compound & symmetry & theory & wavelength (dip in reflectance) [nm] & reflectance (dip in reflectance) [%] \\
\hline
tetragonal Ag1 Al6 La1 & P4/mmm & r2SCAN & 660 & 55 \\
rhombohedral Au2 Ba1 Pd1 & R$\bar{3}$m & r2SCAN & 720 & 44 \\
Ca2Ni3AgAs4 & P-4m2 & r2SCAN & 490 & 25 \\
CsCl-type PuRu & Pm-3m & r2SCAN & 490 & 52 \\
cubic Ba2 Fe1 O6 Pt1 & Fm$\bar{3}$m & r²SCAN+U & 490 & 17 \\
tetragonal Hf1 Ru1 Ti2 & P4/mmm & r2SCAN & 400 & 53 \\
cubic Ag2 Au1 Mg1 & F$\bar{4}$3m & r2SCAN & 460 & 62 \\
rhombohedral In1 Ni6 Sc13 & R$\bar{3}$m & r2SCAN & 420 & 46 \\
tetragonal Cu1 Rh4 Zr5 & P4/mmm & r2SCAN & 470 & 30 \\
ZrNi4Ir & F-43m & r2SCAN & 420 & 50 \\
Ti3CoNi2 & P4/mmm & r2SCAN & 640 & 39 \\
rhombohedral C1 Te1 Ti6 & R$\bar{3}$m & r2SCAN & 720 & 53 \\
Ag4Au3Ga & Immm & r2SCAN & 400 & 36 \\
orthorhombic Au1 Mg1 Zn1 & Cmcm & r2SCAN & 670 & 68 \\
hexagonal In1 Pt1 Sr1 & P$\bar{6}$2m & r2SCAN & 450 & 38 \\
orthorhombic Bi1 In3 Te4 & Immm & r²SCAN+rVV10 & 740 & 48 \\
tetragonal Au2 Ru1 Y3 & P4/mmm & r2SCAN & 410 & 31 \\
tetragonal Al4 Au3 La1 & P4/mmm & r2SCAN & 420 & 44 \\
LaOs2B2 & Fddd & r2SCAN & 430 & 41 \\
cubic V (vanadium) & Fd$\bar{3}$m & r2SCAN & 440 & 52 \\
Mg2NbPd9 & P4/mmm & r2SCAN & 460 & 55 \\
orthorhombic Al5 Cu3 Sr1 & Cmcm & r2SCAN & 630 & 57 \\
Zr4Rh7Ge6 & Im-3m & r2SCAN & 390 & 45 \\
cubic Mg2 Pd1 Zr1 & F$\bar{4}$3m & r2SCAN & 700 & 50 \\